Simulation summary

DFT-PBEsol run on hafnium oxide (Pca21), biaxially strained by -1.2% in the (001) plane finished: strain energy per atom = 4.849 meV atom⁻¹, mean in-plane stress σ∥ (positive = tensile) = -5.920 GPa
GFN1-xTB (tight binding) run on InGa2P2As (Imm2), ε = +2.4% along [100], all other strain components zero finished: strain energy per atom = 4.727 meV atom⁻¹, σ (uniaxial, tension positive) = 2.594 GPa
PET-OMAD-S (machine-learned potential) run on As, sheet, +2% biaxial strain in its plane finished: strain energy per atom = 5.689 meV atom⁻¹, mean in-plane 2D stress (positive = tensile) = 1.094 N/m
DFT-PBEsol run on zinc silicon nitride (P3m1), +0.5% [0001] uniaxial strain finished: strain energy per atom = 0.273 meV atom⁻¹, σ (uniaxial, tension positive) = 1.806 GPa